DFT results

(102) tetragonal N2OTi6 surface (#136) by r²SCAN => γ_surf 2.59 J/m2